With DFT-PBEsol, we obtain for tetragonal MnCu3Zn4 (P4/mmm, no. 123) (-1.5% equibiaxial strain in (100)) a net spin moment of 0.3 Bohr magnetons per atom. With LDA (VWN), we obtain for ScNbMnFe (P42/mmc) (+1.5% biaxial strain in the (001) plane) a net spin moment of 0.0 Bohr magnetons per atom.